Calculated properties

harmonic transition-state theory on rev-vdW-DF2 gives the dissociation of SiH2I2* into SiH2I* and I* on the Si-terminated C54 TiSi2(111) surface precovered with 10.3 Cl atoms/nm² (in-plane cell area 1.36 nm²) (remark: this method missed its lab check on clean surfaces' barriers; the surface itself rearranges; the layer rearranges into a lower form than its reference; the layer has a lower arrangement that the search missed; the barrier may be too high, as the path starts above the reactants' lowest state; counts from the reactant's rearranged layer; the top may be too high, as its layer is in a higher form than the reactant's; may include a further rebuilding of the surface; no saddle was found on the path) a decadic logarithm of the forward rate coefficient in s⁻¹ at 200 °C of -10.5, a decadic logarithm of the forward rate coefficient in s⁻¹ at 300 °C of -6.2 and a decadic logarithm of the forward rate coefficient in s⁻¹ at 400 °C of -3.2. harmonic transition-state theory on rev-vdW-DF2 gives cleavage of SiHCl3* into SiHCl2* and Cl* on NiSi(111) with Ni/Si termination and 1.9 preadsorbed EtCp per nm² (in-plane cell area 1.54 nm²) (remark: this method missed its lab check on clean surfaces' barriers; the layer rearranges into a higher form than its reference, and a lower one may exist) a decadic logarithm of the forward rate coefficient in s⁻¹ at 200 °C of 1.2, a decadic logarithm of the forward rate coefficient in s⁻¹ at 300 °C of 3.1, a decadic logarithm of the forward rate coefficient in s⁻¹ at 400 °C of 4.5, a log10 of the reverse rate coefficient in s⁻¹ per surface site at 300 °C, for unit coverages of the reacting species of -9.7 and a log10 γ (reaction probability per gas-phase collision with the surface, no blocking by the layer, 300 °C) of -8.6. harmonic transition-state theory on r2SCAN+rVV10//rev-vdW-DF2 gives the decomposition of surface-bound HCOOH to surface-bound COOH and H on Mo(110) with 2.9 coadsorbed (CH3)3CN per nm² (in-plane cell area 1.75 nm²) (remark: the same calculation in rev-vdW-DF2 missed its lab check on clean surfaces' barriers) a decadic logarithm of the forward rate coefficient in s⁻¹ at 200 °C of 12.0, a decadic logarithm of the forward rate coefficient in s⁻¹ at 300 °C of 12.2, a decadic logarithm of the forward rate coefficient in s⁻¹ at 400 °C of 12.4 and a log10 of the reverse rate coefficient in s⁻¹ per surface site at 300 °C, for unit coverages of the reacting species of 3.9. harmonic transition-state theory on RPBE//rev-vdW-DF2 predicts that the step AlH(CH3)2Cl* → AlH(CH3)Cl* + CH3* on the (001) surface of η2-CuAl (b < c < a) with Al/Cu termination has a decadic logarithm of the forward rate coefficient in s⁻¹ at 200 °C of 6.9, a decadic logarithm of the forward rate coefficient in s⁻¹ at 300 °C of 7.7, a decadic logarithm of the forward rate coefficient in s⁻¹ at 400 °C of 8.2 and a log10 of the reverse rate coefficient in s⁻¹ per surface site at 300 °C, for unit coverages of the reacting species of 5.6.